1. ordered In0.25Al0.75As in I4/mmm, tetragonal: MACE-MPA-0 (machine-learned potential) ΔHf -0.13 eV/atom
2. AuCu2Al in Pmmm: MACE-MPA-0 (machine-learned potential) ΔHf -0.18 eV/atom
3. Ta2NbSi9C12 in P31m, trigonal: SevenNet-l3i5 (machine-learned potential) ΔHf -0.12 eV/atom
4. Sr4Al3GaSi4H4 in P3m1: GGA-PBEsol ΔHf -0.47 eV/atom
5. WMoS2Te2 in Cm, monoclinic, 2D slab, 1 ML: r2SCAN+rVV10 (remark: doubtful: it includes the strain energy of another functional's geometry) ΔHf -0.52 eV/atom
6. Sn4S5Se3 in Pm, sheet, 1 layer: PBE+D3(BJ) ΔHf -0.40 eV/atom
7. Cd6S4TeSe in Cm, monoclinic: r²SCAN ΔHf -0.62 eV/atom
8. GeBiSbTe4 in Cm, sheet, 1 layer: PBE+rVV10L (remark: doubtful: it includes the strain energy of another functional's geometry) ΔHf -0.10 eV/atom